r2SCAN + T-matrix run on GaAs, boron in an interstitial position (B_i), in the q = -1 charge state (remark: not checked against measurements; the defect's scattering is probably a little low; a charged defect's resonance can depend on the cell's size) finished: lowest resonance frequency in phonon scattering from the phase shifts, including broad resonances = 1.7 THz
HSE06 (partly with r2SCAN force constants) + T-matrix run on zincblende BP (#216), chromium substituting for boron (Cr_B), q = +1, spin state 2S = 2 (remark: not checked against measurements; leaves out scattering by the defect's spin or reorientation; from a small supercell, whose images affect the defect strongly) finished: lowest resonance frequency in phonon scattering from the phase shifts, including broad resonances = 3.7 THz
PBEsol (partly with r2SCAN force constants) + T-matrix run on 4H-SiC, gallium substituting for carbon (Ga_C), 4H, C(h) site, charge state +1, 2 unpaired electrons (remark: not checked against measurements; the defect's scattering is probably a little low; a charged defect's resonance can depend on the cell's size; leaves out scattering by the defect's spin or reorientation; from a small supercell, whose images affect the defect strongly; sensitive to a small gap between the defect's levels) finished: lowest resonance frequency in phonon scattering from the phase shifts, including broad resonances = 3.8 THz
PBEsol (partly with r2SCAN force constants) + T-matrix run on cassiterite (SnO2), yttrium substituting for tin (Y_Sn), in the q = -1 charge state (remark: not checked against measurements; the defect's scattering is probably a little low; a charged defect's resonance can depend on the cell's size) finished: lowest resonance frequency in phonon scattering from the phase shifts, including broad resonances = 2.2 THz